{"formula": "cubic boron arsenide", "sg": "F-43m", "case": "C_{As}-C_{As}, charge state 0, Cs symmetry", "xc": "r2SCAN", "remark": "the structure may be metastable in r2SCAN; further local modes may be missing", "shortest C–B bond length at the defect (64-site supercell, single k-point) [Å]": 1.599, "mean carbon–boron neighbour distance (3 neighbours), defect's C lying farther from its nearest B, 64-site cell, single-k-point sampling [Å]": 1.624, "net integrated spin magnetization [μ_B]": 0}